Computed values

- GaAlO3 (space group #161): MACE-MPA-0+D3(BJ) (machine-learned potential) formation energy -2.67 eV/atom
- HfZrZn6 (space group I4mm): GGA-PBEsol formation energy -0.20 eV/atom
- CSi5 (space group #36): SevenNet-l3i5 (machine-learned potential) formation energy 0.26 eV/atom
- Ti2Ta2Ru5Al (space group #38): GGA-PBEsol formation energy -0.62 eV/atom
- Ti3ZrSi4 (space group Pmmm): GGA-PBEsol formation energy -0.60 eV/atom
- HfZrTi2Se8 (space group P2/m): PBE+D3(BJ) formation energy -1.21 eV/atom
- GeZnO2 (space group #99): DFT-LDA (remark: doubtful: it includes the strain energy of another functional's geometry) formation energy -1.21 eV/atom
- CuO (space group #129): rev-vdW-DF2 formation energy -0.55 eV/atom; vs measured: CuO (monoclinic, C2/c): formation enthalpy -157.3 kJ/mol
- CaSbBr (space group #43): AM05 formation energy -0.90 eV/atom
- Ni2NbAsO7 (space group Cm): PBE+U formation energy -1.95 eV/atom
- Pt3NiSi4 (space group #6): GGA-PBEsol formation energy -0.70 eV/atom
- GeHfO4 (space group #65): GGA-PBE formation energy -2.45 eV/atom